DFT results

formula; symmetry; method; result
Pr3Mg7In4; C2/m; r2SCAN+rVV10, with independent particles; "film extinction coefficient at 193 nm 1.90; 193 nm refractive index (RI) of the film 0.51; layer thickness d (OD = 3, λ = 193 nm) 62 nm"
NdHf2N3; P-3m1; r2SCAN, with independent particles; "film extinction coefficient at 193 nm 1.32; 193 nm refractive index (RI) of the film 2.47; layer thickness d (OD = 3, λ = 193 nm) 78 nm"
Mn2V3O8; P4332; r2SCAN+U with the gap of HSE06, with independent particles; "film extinction coefficient at 193 nm 1.08; 193 nm refractive index (RI) of the film 2.10"
double perovskite LiLa2OsO6; -; r2SCAN with the gap of HSE06, with independent particles; "film extinction coefficient at 193 nm 0.26; 193 nm refractive index (RI) of the film 2.17"
La6CoPb2; Fm-3m; r2SCAN, with independent particles; "film extinction coefficient at 193 nm 2.08; 193 nm refractive index (RI) of the film 0.53"
MnPd4Au3; I4/mmm; r2SCAN, with independent particles; "film extinction coefficient at 193 nm 1.43; 193 nm refractive index (RI) of the film 1.32"
Bi3Se2S2; C2/m; r2SCAN, with independent particles; "film extinction coefficient at 193 nm 1.85; 193 nm refractive index (RI) of the film 0.90; layer thickness d (OD = 3, λ = 193 nm) 62 nm"
Ca2VO3; P-3m1; r2SCAN+U with the gap of HSE06, with independent particles; "film extinction coefficient at 193 nm 0.33; 193 nm refractive index (RI) of the film 2.38"
Ti2In2N; P63/mmc; r2SCAN, with independent particles; "film extinction coefficient at 193 nm 2.12; 193 nm refractive index (RI) of the film 0.98"
AlSiCN; P3m1; r2SCAN with the gap of HSE06, with independent particles; "film extinction coefficient at 193 nm 0.71; 193 nm refractive index (RI) of the film 3.33"
MgZrRh; P4/nmm; r2SCAN, with independent particles; "film extinction coefficient at 193 nm 2.24; 193 nm refractive index (RI) of the film 1.24; layer thickness d (OD = 3, λ = 193 nm) 49 nm"
La4Bi3Te; I4/mmm; r2SCAN+rVV10, with independent particles; "film extinction coefficient at 193 nm 2.18; 193 nm refractive index (RI) of the film 1.35"